Relaxed structures from a DFT study of CH3O adsorbed on Ir(211) precovered with 1.6 hfac per nm²

They can include metastable forms and reference structures, such as a clean host or a free molecule. Learned potentials proposed many of the starting structures, and made any amorphous part.

A slab (C16F18H6Ir120O7), relaxed in rev-vdW-DF2 with the first 60 atoms held:
167
Lattice="13.643 0 0 -2.7286 13.3674 0 0 0 27.5" pbc="T T F"
Ir 6.822 0 6
Ir -0.273 1.337 6
Ir 6.276 2.674 6
Ir -0.819 4.01 6
Ir 5.73 5.347 6
Ir -1.364 6.684 6
Ir 5.184 8.02 6
Ir -1.91 9.357 6
Ir 4.639 10.694 6
Ir -2.456 12.031 6
Ir 2.183 0.446 6.788
Ir 8.732 1.782 6.788
Ir 1.637 3.119 6.788
Ir 8.186 4.456 6.788
Ir 1.091 5.792 6.788
Ir 7.64 7.129 6.788
Ir 0.546 8.466 6.788
Ir 7.094 9.803 6.788
Ir 0 11.139 6.788
Ir 6.549 12.476 6.788
Ir 11.187 0.891 7.575
Ir 4.093 2.228 7.575
Ir 10.642 3.565 7.575
Ir 3.547 4.901 7.575
Ir 10.096 6.238 7.575
Ir 3.002 7.575 7.575
Ir 9.55 8.912 7.575
Ir 2.456 10.248 7.575
Ir 9.004 11.585 7.575
Ir 1.91 12.922 7.575
Ir 0 0 8.363
Ir 6.549 1.337 8.363
Ir -0.546 2.674 8.363
Ir 6.003 4.01 8.363
Ir -1.091 5.347 8.363
Ir 5.457 6.684 8.363
Ir -1.637 8.02 8.363
Ir 4.912 9.357 8.363
Ir -2.183 10.694 8.363
Ir 4.366 12.031 8.363
Ir 9.004 0.446 9.151
Ir 1.91 1.782 9.151
Ir 8.459 3.119 9.151
Ir 1.364 4.456 9.151
Ir 7.913 5.792 9.151
Ir 0.819 7.129 9.151
Ir 7.367 8.466 9.151
Ir 0.273 9.803 9.151
Ir 6.822 11.139 9.151
Ir -0.273 12.476 9.151
Ir 4.366 0.891 9.938
Ir 10.914 2.228 9.938
Ir 3.82 3.565 9.938
Ir 10.369 4.901 9.938
Ir 3.274 6.238 9.938
Ir 9.823 7.575 9.938
Ir 2.729 8.912 9.938
Ir 9.277 10.248 9.938
Ir 2.183 11.585 9.938
Ir 8.732 12.922 9.938
Ir 13.337 1.33 10.719
Ir 6.252 2.665 10.719
Ir 12.8 3.997 10.713
Ir 5.705 5.341 10.716
Ir 12.252 6.68 10.713
Ir 5.15 8.019 10.72
Ir 11.701 9.348 10.718
Ir 4.612 10.684 10.72
Ir 11.165 12.024 10.709
Ir 4.06 13.363 10.712
Ir 1.612 3.109 11.45
Ir 1.069 5.789 11.444
Ir 2.154 0.437 11.454
Ir 8.704 1.777 11.458
Ir 8.168 4.449 11.451
Ir 7.606 7.121 11.456
Ir 0.516 8.465 11.485
Ir 7.074 9.792 11.457
Ir -0.029 11.121 11.487
Ir 6.511 12.47 11.461
Ir 11.189 0.9 12.327
Ir 4.1 2.235 12.297
Ir 10.652 3.562 12.3
Ir 3.549 4.909 12.269
Ir 10.102 6.24 12.269
Ir 3.017 7.586 12.331
Ir 9.564 8.911 12.332
Ir 2.453 10.255 12.284
Ir 9.011 11.59 12.259
Ir 1.913 12.946 12.316
Ir 6.558 1.334 13.128
Ir -0.532 2.674 13.142
Ir 6.017 4.018 13.124
Ir -1.09 5.341 13.104
Ir 5.461 6.698 13.117
Ir -1.628 8.011 13.106
Ir 4.932 9.357 13.129
Ir 11.457 10.697 13.104
Ir 4.37 12.039 13.118
Ir -2.727 13.358 13.121
Ir 8.994 0.432 13.782
Ir 1.863 1.752 13.759
Ir 8.411 3.101 13.761
Ir 1.314 4.45 13.752
Ir 7.873 5.788 13.76
Ir 0.813 7.075 13.763
Ir 7.383 8.467 13.79
Ir 0.24 9.799 13.84
Ir 6.771 11.131 13.768
Ir -0.278 12.483 13.778
Ir 4.3 0.896 14.55
Ir 2.139 11.596 14.543
Ir 8.649 12.91 14.55
Ir 10.844 2.207 14.557
Ir 3.744 3.554 14.556
Ir 10.301 4.889 14.551
Ir 3.182 6.187 14.566
Ir 9.744 7.551 14.581
Ir 2.667 8.89 14.602
Ir 9.191 10.229 14.56
O -0.231 9.646 15.95
O 9.28 11.648 16.075
C 4.175 4.449 16.426
C 10.832 5.763 16.387
O 10.457 7.064 16.411
O 3.731 5.731 16.452
C 2.942 9.924 16.469
O 2.557 11.22 16.456
O 4.026 1.092 16.598
O 10.567 2.438 16.603
C 3.165 3.363 16.589
C 9.766 4.729 16.602
F -0.536 6.471 16.6
C 1.951 8.825 16.598
F 6.398 5.28 16.651
F 5.211 10.587 16.734
F 12.713 4.335 16.848
C 0.549 9.184 16.799
F 6.122 3.122 16.902
H 2.186 3.767 16.886
H 8.829 5.19 16.933
C 12.198 5.569 17.049
C 5.544 4.331 17.097
F 4.743 8.486 17.139
C 3.425 2.045 17.153
C 9.99 3.409 17.16
H 2.292 7.985 17.214
C 4.267 9.745 17.216
H 7.522 11.29 17.175
C 8.586 11.513 17.333
H 9.066 10.698 17.893
H 8.697 12.461 17.879
C -0.016 9.103 18.238
F 1.442 1.551 18.325
F -1.35 9.014 18.252
F 5.416 4.505 18.436
F 12.088 5.748 18.389
C 2.78 1.722 18.513
F 8.736 1.936 18.549
F 4.097 10.04 18.53
C 9.453 3.077 18.567
F 0.5 8.053 18.91
F 0.351 10.237 18.883
F 8.669 4.063 19.048
F 3.277 0.608 19.057
F 2.943 2.744 19.38
F 10.491 2.908 19.418

A slab (C16F18H6Ir120O7), relaxed in rev-vdW-DF2 with the first 60 atoms held:
167
Lattice="13.643 0 0 -2.7286 13.3674 0 0 0 27.5" pbc="T T F"
Ir 6.822 0 6
Ir -0.273 1.337 6
Ir 6.276 2.674 6
Ir -0.819 4.01 6
Ir 5.73 5.347 6
Ir -1.364 6.684 6
Ir 5.184 8.02 6
Ir -1.91 9.357 6
Ir 4.639 10.694 6
Ir -2.456 12.031 6
Ir 2.183 0.446 6.788
Ir 8.732 1.782 6.788
Ir 1.637 3.119 6.788
Ir 8.186 4.456 6.788
Ir 1.091 5.792 6.788
Ir 7.64 7.129 6.788
Ir 0.546 8.466 6.788
Ir 7.094 9.803 6.788
Ir 0 11.139 6.788
Ir 6.549 12.476 6.788
Ir 11.187 0.891 7.575
Ir 4.093 2.228 7.575
Ir 10.642 3.565 7.575
Ir 3.547 4.901 7.575
Ir 10.096 6.238 7.575
Ir 3.002 7.575 7.575
Ir 9.55 8.912 7.575
Ir 2.456 10.248 7.575
Ir 9.004 11.585 7.575
Ir 1.91 12.922 7.575
Ir 0 0 8.363
Ir 6.549 1.337 8.363
Ir -0.546 2.674 8.363
Ir 6.003 4.01 8.363
Ir -1.091 5.347 8.363
Ir 5.457 6.684 8.363
Ir -1.637 8.02 8.363
Ir 4.912 9.357 8.363
Ir -2.183 10.694 8.363
Ir 4.366 12.031 8.363
Ir 9.004 0.446 9.151
Ir 1.91 1.782 9.151
Ir 8.459 3.119 9.151
Ir 1.364 4.456 9.151
Ir 7.913 5.792 9.151
Ir 0.819 7.129 9.151
Ir 7.367 8.466 9.151
Ir 0.273 9.803 9.151
Ir 6.822 11.139 9.151
Ir -0.273 12.476 9.151
Ir 4.366 0.891 9.938
Ir 10.914 2.228 9.938
Ir 3.82 3.565 9.938
Ir 10.369 4.901 9.938
Ir 3.274 6.238 9.938
Ir 9.823 7.575 9.938
Ir 2.729 8.912 9.938
Ir 9.277 10.248 9.938
Ir 2.183 11.585 9.938
Ir 8.732 12.922 9.938
Ir 13.337 1.33 10.719
Ir 6.252 2.665 10.719
Ir 12.8 3.997 10.713
Ir 5.705 5.341 10.716
Ir 12.252 6.68 10.713
Ir 5.15 8.019 10.72
Ir 11.701 9.348 10.718
Ir 4.612 10.684 10.72
Ir 11.165 12.024 10.709
Ir 4.06 13.363 10.712
Ir 1.612 3.109 11.449
Ir 1.069 5.789 11.444
Ir 2.154 0.437 11.454
Ir 8.704 1.777 11.458
Ir 8.168 4.449 11.451
Ir 7.606 7.121 11.456
Ir 0.516 8.465 11.485
Ir 7.074 9.792 11.457
Ir -0.029 11.121 11.487
Ir 6.511 12.47 11.461
Ir 11.189 0.9 12.327
Ir 4.1 2.235 12.297
Ir 10.652 3.562 12.3
Ir 3.549 4.909 12.269
Ir 10.102 6.24 12.269
Ir 3.017 7.586 12.331
Ir 9.564 8.911 12.332
Ir 2.453 10.255 12.284
Ir 9.011 11.59 12.259
Ir 1.913 12.946 12.316
Ir 6.558 1.334 13.128
Ir -0.532 2.674 13.142
Ir 6.017 4.018 13.124
Ir -1.09 5.341 13.103
Ir 5.462 6.698 13.117
Ir -1.628 8.011 13.106
Ir 4.932 9.357 13.129
Ir 11.457 10.697 13.104
Ir 4.37 12.039 13.118
Ir -2.727 13.358 13.121
Ir 8.994 0.432 13.782
Ir 1.863 1.752 13.759
Ir 8.411 3.101 13.761
Ir 1.314 4.45 13.752
Ir 7.873 5.788 13.76
Ir 0.813 7.075 13.763
Ir 7.383 8.467 13.79
Ir 0.24 9.799 13.84
Ir 6.771 11.131 13.768
Ir -0.278 12.483 13.778
Ir 4.3 0.896 14.55
Ir 2.139 11.596 14.543
Ir 8.649 12.91 14.55
Ir 10.844 2.207 14.557
Ir 3.744 3.554 14.556
Ir 10.301 4.889 14.551
Ir 3.182 6.187 14.566
Ir 9.744 7.551 14.581
Ir 2.667 8.89 14.602
Ir 9.191 10.229 14.56
O -0.231 9.647 15.95
O 9.28 11.648 16.076
C 4.176 4.448 16.426
C 10.833 5.764 16.386
O 10.457 7.065 16.411
O 3.734 5.731 16.451
C 2.942 9.924 16.469
O 2.557 11.22 16.455
O 4.023 1.092 16.598
O 10.571 2.439 16.603
C 3.164 3.364 16.589
C 9.768 4.729 16.602
F 6.402 5.273 16.648
F -0.535 6.473 16.6
C 1.95 8.825 16.598
F 5.211 10.586 16.734
F 12.716 4.337 16.845
C 0.549 9.184 16.799
F 6.12 3.117 16.904
H 2.187 3.769 16.886
H 8.831 5.189 16.934
C 12.2 5.569 17.047
C 5.545 4.328 17.097
F 4.742 8.486 17.139
C 3.423 2.045 17.153
C 9.995 3.41 17.162
H 2.292 7.985 17.215
C 4.267 9.745 17.215
H 7.521 11.293 17.174
C 8.585 11.514 17.333
H 9.063 10.697 17.893
H 8.698 12.462 17.879
C -0.017 9.103 18.238
F 1.433 1.589 18.331
F -1.351 9.01 18.251
F 5.419 4.507 18.435
F 12.09 5.746 18.388
C 2.776 1.724 18.513
F 8.693 1.969 18.537
F 4.098 10.039 18.53
C 9.46 3.077 18.568
F 0.501 8.056 18.912
F 0.345 10.24 18.882
F 3.247 0.591 19.043
F 8.725 4.087 19.076
F 2.971 2.732 19.389
F 10.497 2.847 19.406

A slab (C16F18H6Ir120O7), relaxed in rev-vdW-DF2 with the first 60 atoms held:
167
Lattice="13.643 0 0 -2.7286 13.3674 0 0 0 27.5" pbc="T T F"
Ir 6.822 0 6
Ir -0.273 1.337 6
Ir 6.276 2.674 6
Ir -0.819 4.01 6
Ir 5.73 5.347 6
Ir -1.364 6.684 6
Ir 5.184 8.02 6
Ir -1.91 9.357 6
Ir 4.639 10.694 6
Ir -2.456 12.031 6
Ir 2.183 0.446 6.788
Ir 8.732 1.782 6.788
Ir 1.637 3.119 6.788
Ir 8.186 4.456 6.788
Ir 1.091 5.792 6.788
Ir 7.64 7.129 6.788
Ir 0.546 8.466 6.788
Ir 7.094 9.803 6.788
Ir 0 11.139 6.788
Ir 6.549 12.476 6.788
Ir 11.187 0.891 7.575
Ir 4.093 2.228 7.575
Ir 10.642 3.565 7.575
Ir 3.547 4.901 7.575
Ir 10.096 6.238 7.575
Ir 3.002 7.575 7.575
Ir 9.55 8.912 7.575
Ir 2.456 10.248 7.575
Ir 9.004 11.585 7.575
Ir 1.91 12.922 7.575
Ir 0 0 8.363
Ir 6.549 1.337 8.363
Ir -0.546 2.674 8.363
Ir 6.003 4.01 8.363
Ir -1.091 5.347 8.363
Ir 5.457 6.684 8.363
Ir -1.637 8.02 8.363
Ir 4.912 9.357 8.363
Ir -2.183 10.694 8.363
Ir 4.366 12.031 8.363
Ir 9.004 0.446 9.151
Ir 1.91 1.782 9.151
Ir 8.459 3.119 9.151
Ir 1.364 4.456 9.151
Ir 7.913 5.792 9.151
Ir 0.819 7.129 9.151
Ir 7.367 8.466 9.151
Ir 0.273 9.803 9.151
Ir 6.822 11.139 9.151
Ir -0.273 12.476 9.151
Ir 4.366 0.891 9.938
Ir 10.914 2.228 9.938
Ir 3.82 3.565 9.938
Ir 10.369 4.901 9.938
Ir 3.274 6.238 9.938
Ir 9.823 7.575 9.938
Ir 2.729 8.912 9.938
Ir 9.277 10.248 9.938
Ir 2.183 11.585 9.938
Ir 8.732 12.922 9.938
Ir 13.338 1.33 10.719
Ir 6.24 2.67 10.717
Ir 12.797 4.002 10.719
Ir 5.704 5.337 10.718
Ir 12.255 6.677 10.715
Ir 5.157 8.015 10.711
Ir 11.698 9.352 10.714
Ir 4.605 10.689 10.715
Ir 11.16 12.025 10.719
Ir 4.068 13.362 10.713
Ir 7.621 7.124 11.444
Ir 2.154 0.441 11.461
Ir 8.698 1.777 11.458
Ir 1.609 3.115 11.459
Ir 8.161 4.446 11.453
Ir 1.075 5.785 11.451
Ir 0.514 8.457 11.457
Ir 7.063 9.797 11.464
Ir -0.033 11.128 11.466
Ir 6.526 12.478 11.46
Ir 11.185 0.9 12.336
Ir 4.097 2.238 12.331
Ir 10.648 3.564 12.303
Ir 3.558 4.901 12.305
Ir 10.101 6.242 12.264
Ir 3.009 7.576 12.269
Ir 9.566 8.914 12.319
Ir 2.471 10.246 12.323
Ir 9.009 11.602 12.29
Ir 1.914 12.926 12.259
Ir 0.005 0.008 13.12
Ir 6.54 1.332 13.118
Ir -0.537 2.669 13.124
Ir 6.019 4.021 13.141
Ir -1.075 5.352 13.123
Ir 5.472 6.697 13.109
Ir -1.628 8.031 13.115
Ir 4.922 9.353 13.107
Ir -2.182 10.687 13.128
Ir 4.377 12.029 13.125
Ir 8.964 0.447 13.78
Ir 1.901 1.769 13.781
Ir 8.411 3.092 13.766
Ir 1.32 4.438 13.766
Ir 7.867 5.795 13.753
Ir 0.782 7.122 13.761
Ir 7.383 8.463 13.773
Ir 0.291 9.806 13.787
Ir 6.781 11.132 13.762
Ir -0.331 12.465 13.779
Ir 4.276 0.877 14.556
Ir 10.838 2.227 14.552
Ir 3.752 3.545 14.56
Ir 10.293 4.9 14.555
Ir 3.219 6.228 14.561
Ir 9.732 7.539 14.563
Ir 2.644 8.886 14.576
Ir 9.226 10.239 14.554
Ir 2.103 11.562 14.55
Ir 8.659 12.913 14.616
O 2.231 12.963 16.055
C 10.746 5.821 16.409
C 3.746 7.142 16.398
O 10.317 7.104 16.43
O 3.318 8.428 16.418
O 9.02 10.632 16.495
O 10.6 2.483 16.601
O 3.567 3.783 16.617
C 9.727 4.742 16.593
C 2.737 6.062 16.615
F 5.992 7.943 16.554
C 8.521 11.884 16.563
O -2.052 12.125 16.564
C 9.352 13.067 16.648
F 0.11 2.057 16.715
F -0.677 6.659 16.656
F 12.695 4.496 16.838
F 5.688 5.79 16.823
F 6.296 11.018 16.77
C 10.818 13.029 16.822
H 8.759 5.157 16.907
H 1.778 6.47 16.961
C 5.139 7.017 17.025
H 11.6 0.56 17.122
C 12.118 5.693 17.074
C 10.005 3.437 17.167
C 3.047 4.763 17.203
H 0.583 12.392 17.23
C 7.169 11.914 17.291
C 1.619 12.739 17.345
F 6.581 13.133 17.257
C 0.447 0.979 17.466
F 1.782 0.965 17.594
H 4.373 0.321 17.897
H 2.224 11.983 17.866
F 8.142 2.652 18.383
F 11.993 5.824 18.419
F 5.05 7.196 18.367
C 9.413 3.106 18.548
F 7.352 11.586 18.592
F -0.095 1.15 18.698
F 1.314 4.081 18.66
C 2.606 4.497 18.656
F 10.124 2.156 19.175
F 3.357 3.55 19.235
F 9.362 4.2 19.333
F 2.678 5.622 19.396

A slab (C16F18H6Ir120O7), relaxed in rev-vdW-DF2 with the first 60 atoms held:
167
Lattice="13.643 0 0 -2.7286 13.3674 0 0 0 27.5" pbc="T T F"
Ir 6.822 0 6
Ir -0.273 1.337 6
Ir 6.276 2.674 6
Ir -0.819 4.01 6
Ir 5.73 5.347 6
Ir -1.364 6.684 6
Ir 5.184 8.02 6
Ir -1.91 9.357 6
Ir 4.639 10.694 6
Ir -2.456 12.031 6
Ir 2.183 0.446 6.788
Ir 8.732 1.782 6.788
Ir 1.637 3.119 6.788
Ir 8.186 4.456 6.788
Ir 1.091 5.792 6.788
Ir 7.64 7.129 6.788
Ir 0.546 8.466 6.788
Ir 7.094 9.803 6.788
Ir 0 11.139 6.788
Ir 6.549 12.476 6.788
Ir 11.187 0.891 7.575
Ir 4.093 2.228 7.575
Ir 10.642 3.565 7.575
Ir 3.547 4.901 7.575
Ir 10.096 6.238 7.575
Ir 3.002 7.575 7.575
Ir 9.55 8.912 7.575
Ir 2.456 10.248 7.575
Ir 9.004 11.585 7.575
Ir 1.91 12.922 7.575
Ir 0 0 8.363
Ir 6.549 1.337 8.363
Ir -0.546 2.674 8.363
Ir 6.003 4.01 8.363
Ir -1.091 5.347 8.363
Ir 5.457 6.684 8.363
Ir -1.637 8.02 8.363
Ir 4.912 9.357 8.363
Ir -2.183 10.694 8.363
Ir 4.366 12.031 8.363
Ir 9.004 0.446 9.151
Ir 1.91 1.782 9.151
Ir 8.459 3.119 9.151
Ir 1.364 4.456 9.151
Ir 7.913 5.792 9.151
Ir 0.819 7.129 9.151
Ir 7.367 8.466 9.151
Ir 0.273 9.803 9.151
Ir 6.822 11.139 9.151
Ir -0.273 12.476 9.151
Ir 4.366 0.891 9.938
Ir 10.914 2.228 9.938
Ir 3.82 3.565 9.938
Ir 10.369 4.901 9.938
Ir 3.274 6.238 9.938
Ir 9.823 7.575 9.938
Ir 2.729 8.912 9.938
Ir 9.277 10.248 9.938
Ir 2.183 11.585 9.938
Ir 8.732 12.922 9.938
Ir 13.338 1.33 10.719
Ir 6.24 2.67 10.717
Ir 12.797 4.002 10.719
Ir 5.705 5.337 10.718
Ir 12.255 6.677 10.715
Ir 5.157 8.015 10.711
Ir 11.698 9.352 10.714
Ir 4.605 10.688 10.715
Ir 11.16 12.025 10.719
Ir 4.068 13.362 10.713
Ir 7.621 7.124 11.444
Ir 2.154 0.441 11.461
Ir 8.698 1.777 11.458
Ir 1.609 3.115 11.459
Ir 8.161 4.446 11.453
Ir 1.075 5.785 11.452
Ir 0.514 8.457 11.457
Ir 7.063 9.797 11.464
Ir -0.033 11.128 11.466
Ir 6.526 12.478 11.46
Ir 11.185 0.9 12.336
Ir 4.097 2.239 12.33
Ir 10.648 3.564 12.303
Ir 3.558 4.901 12.305
Ir 10.101 6.242 12.264
Ir 3.009 7.576 12.269
Ir 9.566 8.914 12.319
Ir 2.471 10.246 12.323
Ir 9.009 11.602 12.29
Ir 1.914 12.926 12.259
Ir 0.006 0.008 13.12
Ir 6.541 1.332 13.117
Ir -0.537 2.669 13.124
Ir 6.019 4.021 13.141
Ir -1.075 5.352 13.123
Ir 5.472 6.697 13.109
Ir -1.628 8.031 13.115
Ir 4.922 9.353 13.107
Ir -2.181 10.687 13.128
Ir 4.377 12.029 13.125
Ir 8.964 0.446 13.781
Ir 1.902 1.769 13.78
Ir 8.412 3.092 13.766
Ir 1.32 4.438 13.766
Ir 7.867 5.795 13.753
Ir 0.782 7.122 13.761
Ir 7.384 8.463 13.773
Ir 0.291 9.807 13.787
Ir 6.781 11.132 13.762
Ir -0.331 12.465 13.779
Ir 4.276 0.878 14.557
Ir 10.838 2.227 14.553
Ir 3.753 3.545 14.559
Ir 10.294 4.9 14.555
Ir 3.219 6.228 14.561
Ir 9.733 7.539 14.563
Ir 2.644 8.886 14.576
Ir 9.225 10.238 14.554
Ir 2.102 11.561 14.551
Ir 8.66 12.913 14.616
O 2.243 12.967 16.051
C 10.75 5.821 16.408
C 3.745 7.143 16.398
O 10.319 7.104 16.43
O 3.314 8.428 16.419
O 9.019 10.631 16.494
O 10.606 2.485 16.602
O 3.569 3.783 16.617
C 9.732 4.742 16.594
C 2.738 6.062 16.615
F 5.99 7.948 16.553
C 8.525 11.884 16.565
O -2.048 12.111 16.567
C 9.361 13.065 16.646
F 0.109 2.053 16.713
F -0.672 6.66 16.652
F 12.7 4.497 16.834
F 5.689 5.795 16.822
F 6.299 11.027 16.774
C 10.828 13.022 16.816
H 8.764 5.157 16.91
H 1.778 6.469 16.961
C 5.138 7.02 17.024
H 11.614 0.56 17.12
C 12.122 5.694 17.071
C 10.013 3.439 17.169
C 3.049 4.763 17.203
C 7.175 11.918 17.297
H 0.621 12.388 17.258
F 6.592 13.139 17.268
C 1.655 12.746 17.352
C 0.464 0.974 17.452
F 1.802 0.965 17.555
H 4.41 0.332 17.898
H 2.277 12 17.866
F 8.168 2.635 18.402
F 11.998 5.825 18.416
F 5.049 7.199 18.366
C 9.432 3.11 18.556
F 7.36 11.585 18.596
F -0.055 1.137 18.695
F 1.314 4.089 18.662
C 2.608 4.497 18.656
F 10.161 2.177 19.187
F 3.355 3.542 19.231
F 9.369 4.21 19.332
F 2.689 5.619 19.399
